| compound | symmetry | theory | total magnetic moment per atom [Bohr magnetons per atom] |
|---|---|---|---|
| WNiRu | Pnma | r2SCAN meta-GGA | 0.00 |
| CoIr₂Be | P4/mmm | r2SCAN meta-GGA | 0.00 |